DFT results

compound	symmetry	system	functional	calculated E_LUMO − E_HOMO [eV]	total spin moment m_s of the cell [Bohr magnetons]	largest atomic spin magnetic moment [Bohr magnetons]
NaMgCuF6	P312	neutral Cu interstitial, 27-atom cell	HISS	2.496	5	1.309